GGA-PBEsol predicts that rhombohedral GaAl<sub>6</sub>N<sub>7</sub> in R3m (+1% biaxial strain parallel to (0001), zero out-of-plane strain) has a hole effective mass m<sub>h</sub>* harmonically averaged over directions of 0.731 mₑ, an energy relative to the unstrained structure of 3.232 meV per atom and a mean in-plane stress (negative in compression) of 4.956 GPa.